Q: What does r2SCAN give for Al vacancy in Al2Ca [Fd-3m] (remark: this method missed its lab check on diffusion in compounds)?
A: The migration barrier is 0.87 eV and the activation energy of diffusion, formation plus migration (stoichiometric crystal at 300 °C) is 2.21 eV.

Task: estimate the PBEsol result for a substitutional zinc impurity in W (remark: this method missed its lab check).
Answer: isotropic principal value of the elastic dipole (positive if it expands the crystal) -3.5 eV

Task: estimate the RPBE//rev-vdW-DF2 result for CCHCHCHC* dissociation to CHCHCHC* + C* on C49-TiSi₂(021) (Si termination, a < c < b setting) (remark: not checked against measurements).
Answer: reaction energy (each species adsorbed separately) 0.06 eV

Q: What does scalar-relativistic r²SCAN give for the isolated neutral Mg–Br diatomic system (lowest state found, V(r)/(Z_1Z_2e²/4πε_0r)) (remark: not checked against measurements)?
A: The screening function (0.5 Å apart) is 0.0718, the screening function (0.7 Å apart) is 0.0342, the screening function (0.8 Å apart) is 0.0237, the screening function (0.9 Å apart) is 0.0169, the screening function (1 Å apart) is 0.0125 and the screening function (1.1 Å apart) is 0.00943.

Task: estimate the a collision-limit estimate on r²SCAN-D4//PBE0-D3(BJ) result for the gas-phase reaction YCp2(CF3) → YCp2 + CF3 (remark: not checked against measurements).
Answer: log10 of an upper bound on the high-pressure rate constant in s⁻¹ (200 °C) -19.5, log10 of an upper bound on the high-pressure rate constant in s⁻¹ (300 °C) -12.8 and log10 of an upper bound on the high-pressure rate constant in s⁻¹ (400 °C) -8.1

Task: estimate the binary-encounter-Bethe (BEB) theory on Hartree-Fock orbitals with an ωB97M-V threshold result for gaseous V(NEtMe) (name: (ethylmethylamido)vanadium) (remark: not checked against measurements; Hartree-Fock's electronic state may differ from DFT's).
Answer: total electron-impact ionization cross section at 8 eV 0.739 Å², total electron-impact ionization cross section at 10 eV 1.55 Å², total electron-impact ionization cross section at 12 eV 2.36 Å², total electron-impact ionization cross section at 15 eV 3.83 Å², total electron-impact ionization cross section at 20 eV 6.79 Å² and total electron-impact ionization cross section at 30 eV 10.9 Å²

Q: What does PBE0-D3(BJ)//ωB97X-D3(BJ) give for the gas-phase ion-pair formation e⁻ + AlCl2(StBu) → AlCl2⁻ + StBu⁺ (rearranged) + e⁻ (remark: not checked against measurements)?
A: The thermochemical threshold energy at 0 K is 7.80 eV.

Q: What does r²SCAN+rVV10 give for XeF2 adsorbed on bare amorphous InGaZnO4 (coverage 0.86 per nm², intact) (remark: one small patch, and a learned potential made the glass; at best metastable, as a reacted form is lower in r2SCAN+rVV10)?
A: The net Bader charge on the adsorbate is -0.03 e and the vacuum level shift on adsorption is -0.40 eV.

Q: What does PBE0-D3(BJ)//ωB97X-D3(BJ) give for the Mg(CF₃)⁺ + CF₃ + 2e⁻ channel in electron ionization of gas-phase Mg(CF₃)₂ (remark: not checked against measurements)?
A: The thermochemical threshold energy at 0 K is 10.08 eV.

Task: estimate the harmonic transition-state theory on r²SCAN+rVV10//rev-vdW-DF2 result for chlorine abstraction from adsorbed Al(CH₃CH(CH₂)CH₃)3Cl by the aluminum-terminated (110) face of gamma-TiAl to leave Al(CH₃CH(CH₂)CH₃)3 and Cl on the surface (remark: the same calculation in rev-vdW-DF2 missed its lab check on barriers; the slab's lower magnetic state isn't used).
Answer: log10 of the forward rate constant in s⁻¹ (200 °C) 5.3, log10 of the forward rate constant in s⁻¹ (300 °C) 6.7, log10 of the forward rate constant in s⁻¹ (400 °C) 7.8 and log10 of the backward rate constant in s⁻¹ (300 °C, per site at unit coverages) 8.1

Task: estimate the LDA + Kubo-Greenwood on PBEsol geometries result for randomly placed interstitial O atoms in Al [Fm-3m] (12.0 per 100 lattice sites, atoms at rest, averaged over directions) (remark: not checked against measurements).
Answer: residual resistivity 32.9 μΩ cm and residual resistivity per defect concentration 2.7 μΩ cm per % of sites

Task: estimate the r2SCAN result for an In atom (bonded to 5 O; 3.70 Å from the defect) at an O vacancy holding one H (charge +1; as H on metal; the missing O was bonded to 3 In and 1 Zn; nearest metals Zn at 1.9 Å, In at 2.1 Å, In at 2.2 Å, In at 2.4 Å and In at 3.6 Å) in amorphous In-Ga-Zn-O (In:Ga:Zn = 4:1:1) (remark: such values missed their lab check, which had only other elements; a learned potential made the glass).
Answer: quadrupole coupling C_Q of ¹¹⁵In -218 MHz and field-gradient asymmetry η 0.74

Q: What does optB86b-vdW give for a 4-layer stack of InSe in AbbA BaaB AbbA BaaB stacking (stacking listed bottom to top, anions in uppercase) (remark: not checked against measurements)?
A: The mean electrostatic potential at layer 2's atoms minus layer 1's (from the bottom) is 17.8 mV, the mean electrostatic potential at layer 3's atoms minus layer 2's (from the bottom) is 0.0 mV and the mean electrostatic potential at layer 4's atoms minus layer 3's (from the bottom) is -17.8 mV.

Q: What does transition-state theory on r²SCAN+rVV10 give for RuO4 adsorbed on a-SiO₂ (F coverage: 4.1 nm⁻²) (simulation cell cross-section 1.45 nm²) (remark: not checked against measurements; one patch of a glass that a learned potential made; the slab has a lower form)?
A: The Arrhenius activation energy of molecular desorption (250 °C) is 0.40 eV, the log10 of the prefactor of molecular desorption in s⁻¹ (250 °C) is 15.2, the log10 of the rate constant of molecular desorption in s⁻¹ (150 °C) is 10.4, the log10 of the rate constant of molecular desorption in s⁻¹ (250 °C) is 11.3, the log10 of the rate constant of molecular desorption in s⁻¹ (350 °C) is 11.9 and the log10 of the rate constant of molecular desorption in s⁻¹ (450 °C) is 12.3.

Task: estimate the r²SCAN+rVV10 result for Ti single atom + V_Se(top) + V_Se(bottom), same column, in free-standing 1H-MoSe₂ monolayer (transition-state structure for through-plane migration across the sheet).
Answer: distance from the sheet's mid-plane 0.68 Å, Bader charge of Ti 1.33 e, Hirshfeld moment of Ti 0.00 μB, net spin moment 0 μB, shortest Ti-Se distance 2.31 Å and shortest Ti-Mo distance 2.32 Å

Q: What does LDA give for polar o-Hf₀.₅Zr₀.₅O₂ with 6.25% of the cations replaced by Dy and 1.56% of the O sites left vacant as compensation (zero stress, single Hf₁₅Zr₁₅Dy₂O₆₃ SQS, single domain, axis 1 ∥ long axis, axis 3 ∥ P (fluorite reference)) (remark: not checked against measurements)?
A: The elastic constant C44 is 85 GPa, the elastic constant C55 is 85 GPa and the elastic constant C66 is 121 GPa.